We ran HSE06 ΔSCF on r2SCAN+rVV10 geometries on a surface Si atom (bonded to 2 Si, and to O and Cl of the adsorbate; 0.6 Å above the adsorbate-free surface's top heavy atom) beside reacted SOCl2 (split into ClOS (on Si) and Cl (on Si)) on H–Si(111) (one Si–H bond per top-layer atom) (coverage 0.87 per nm²) (remark: its lab check passed, but had no case like this; other products may be lower) and found that its Si 2p3/2 BE (vs. E_vac of the adsorbate-free surface, one-point calibration to experiment) is 106.00 eV and its silicon 2p3/2 core-electron binding energy shift (ΔCEBE) from the same level in the substrate is 1.94 eV. We ran PBEsol ΔSCF on r2SCAN+rVV10 geometries on a Si atom (in C4H13N2Si; bonded to H and 2 N, and to Si of the surface) of the adsorbed product of the step Si-H* + SiH(NMe2)3 → Si-SiH(NMe2)2* + HNMe2 on Si0.5Ge0.5(100)-(2×1), with one H on each dimer atom (coverage 0.82 per nm²) (remark: its lab check passed, but had no case like this; one random arrangement of the alloy; the product may have lower forms) and found that its Si 2p3/2 BE (vs. E_vac of the adsorbate-free surface, one-point calibration to experiment) is 104.90 eV and its silicon 2p3/2 core-electron binding energy shift (ΔCEBE) from the same level in the substrate is 0.82 eV.